{"formula": "orthorhombic TiSm2O5", "case": "for T = 300 K", "xc": "r2SCAN", "frequency at which the normalised accumulated lattice thermal conductivity for 100 nm crystallites reaches 50% [cm⁻¹]": 75, "frequency at which the normalised accumulated lattice thermal conductivity for 100 nm crystallites reaches 90% [cm⁻¹]": 256}
{"formula": "monoclinic Ca2Ge3O8", "sg": "C2/m, monoclinic", "case": "holes", "xc": "r2SCAN with spin–orbit coupling", "Seebeck coefficient α for a doping density of 1e+18/cm³ at 900 K [μV/K]": 850, "Seebeck coefficient α for a doping density of 1e+19/cm³ at 900 K [μV/K]": 652, "Seebeck coefficient α for a doping density of 1e+20/cm³ at 900 K [μV/K]": 453, "Seebeck coefficient α for a doping density of 1e+21/cm³ at 900 K [μV/K]": 254}
{"formula": "monoclinic Na2C3O2", "sg": "C2/c, monoclinic", "xc": "r2SCAN", "constant-volume specific heat capacity at 298 K [J/(g K)]": 1.07}
{"formula": "trigonal MnCaSbO6", "sg": "P-31c, trigonal", "case": "for T = 600 K", "xc": "r2SCAN+U", "Λ_median of heat-carrying phonons [nm]": 12, "median heat-carrier speed [km s⁻¹]": 2.9, "median heat-carrier lifetime [ps]": 3.5}